Computed values

## tungstenite (tungsten disulfide) (space group P63/mmc), iridium atom occupying a tungsten lattice site
DD-RSH-CAM results
d_min(Ir–S), q = +1: 2.33 Å
off-centre displacement of the Ir atom at charge +1: 0.28 Å
d_min(Ir–S), q = 0: 2.28 Å
off-centre displacement of the Ir atom at charge 0: 0.51 Å
d_min(Ir–S), q = -1: 2.29 Å
off-centre displacement of the Ir atom at charge -1: 0.58 Å